DFT results

r²SCAN run on KAg3S2 in P-3m1, #164 finished: electronic dielectric constant = 4.81, frequency of the lowest-lying optical mode = 47 1/cm, highest zone-centre phonon wavenumber with the longitudinal-optical (LO) correction = 364 1/cm, K vibrational wavenumber (in phase with its own images) = 70 1/cm
r²SCAN run on LuZrO3I in C2/m finished: electronic dielectric constant = 4.53, frequency of the lowest Γ-point optical mode = 60 1/cm, highest zone-centre phonon wavenumber with the longitudinal-optical (LO) correction = 703 1/cm, lowest principal value of static ε_r = 12.76
r²SCAN run on Li4Ge4Te3Se3 in Cm, #8 finished: electronic dielectric constant = 16.09
r²SCAN run on alpha-NaFeO2-type SrHfN2 finished: electronic dielectric constant = 8.57, frequency of the lowest Γ-point optical mode = 85 1/cm, highest zone-centre phonon wavenumber with the longitudinal-optical (LO) correction = 615 1/cm, average polar-mode frequency ⟨ω⟩ = 113 1/cm
r²SCAN run on CsHgNbTe4 in I-4, #82 finished: electronic dielectric constant = 6.88, frequency of the lowest-lying optical mode = 25 1/cm, highest zone-centre phonon wavenumber with the longitudinal-optical (LO) correction = 259 1/cm, vibrational frequency of Cs with all other atoms fixed = 39 1/cm
r²SCAN run on RbInAl2Te4 in I422 finished: electronic dielectric constant = 8.10
r²SCAN run on GaTeCl in Pnnm, #58 finished: electronic dielectric constant = 5.59
r²SCAN run on PtSiS in P213, #198 finished: electronic dielectric constant = 14.26, frequency of the lowest Γ-point optical mode = 121 1/cm, highest zone-centre phonon wavenumber with the longitudinal-optical (LO) correction = 456 1/cm, polar coupling factor 1/ε(∞) − 1/ε(0) = 0.0162
r²SCAN run on CsHgAs in Cmcm, #63 finished: electronic dielectric constant = 6.03, frequency of the lowest Γ-point optical mode = 20 1/cm, highest zone-centre phonon wavenumber with the longitudinal-optical (LO) correction = 237 1/cm
r²SCAN run on antiperovskite Mg3AsN in Pm-3m, #221 finished: electronic dielectric constant = 8.57
r²SCAN run on CsSi4(SeH)3Se7 in R3, #146 finished: electronic dielectric constant = 3.96
r²SCAN run on Li4Al3Si3O12Br in P-43n, #218 finished: electronic dielectric constant = 2.43
r²SCAN run on Rb3Ta(O2)4 in I-42m finished: electronic dielectric constant = 2.61, frequency of the lowest Γ-point optical mode = 41 1/cm, highest zone-centre phonon wavenumber with the longitudinal-optical (LO) correction = 901 1/cm
r²SCAN run on sodium tetrachloroiodate in I4/mcm, #140 finished: electronic dielectric constant = 3.92, frequency of the lowest-lying optical mode = 55 1/cm, highest zone-centre phonon wavenumber with the longitudinal-optical (LO) correction = 306 1/cm, Na vibrational wavenumber (in phase with its own images) = 101 1/cm
r²SCAN run on cesium hexafluorohafnate in P-3m1, #164 finished: electronic dielectric constant = 2.23, frequency of the lowest-lying optical mode = 57 1/cm, highest zone-centre phonon wavenumber with the longitudinal-optical (LO) correction = 581 1/cm, total hyperbolic bandwidth = 115 1/cm, lowest IR-active phonon frequency = 66 1/cm
r²SCAN run on 2H-silicon carbide finished: electronic dielectric constant = 6.59, frequency of the lowest Γ-point optical mode = 271 1/cm, highest zone-centre phonon wavenumber with the longitudinal-optical (LO) correction = 979 1/cm, average polar-mode frequency ⟨ω⟩ = 791 1/cm; vs experiment: electronic permittivity = 6.51 (2H, in the basal plane)
r²SCAN run on Na2TlBi in Fm-3m, #225 finished: electronic dielectric constant = 40.72, frequency of the lowest-lying optical mode = 19 1/cm, highest zone-centre phonon wavenumber with the longitudinal-optical (LO) correction = 153 1/cm, mean Born dynamical charge on Tl = 4.03 e, maximum refractive index n over all polarization directions = 6.38
r²SCAN run on TaNCl2 in Imm2 finished: electronic dielectric constant = 6.38
r²SCAN run on As2TeS2 in P21/c, #14 finished: electronic dielectric constant = 9.25
r²SCAN run on BeThB2O6 in Pca21 finished: electronic dielectric constant = 3.96, frequency of the lowest Γ-point optical mode = 54 1/cm, highest zone-centre phonon wavenumber with the longitudinal-optical (LO) correction = 1203 1/cm, average polar-mode frequency ⟨ω⟩ = 111 1/cm
r²SCAN run on palladium thiophosphate in P-3m1, #164 finished: electronic dielectric constant = 6.01, frequency of the lowest-lying optical mode = 75 1/cm, highest zone-centre phonon wavenumber with the longitudinal-optical (LO) correction = 750 1/cm, maximum refractive index n over all polarization directions = 2.46, mean Born dynamical charge on Pd = 0.15 e
r²SCAN run on ThCN in C2/m finished: electronic dielectric constant = 6.61
r²SCAN run on CuC4N3 in P1 finished: electronic dielectric constant = 3.99
r²SCAN run on KLaPdO3 in C2/m, #12 finished: electronic dielectric constant = 5.18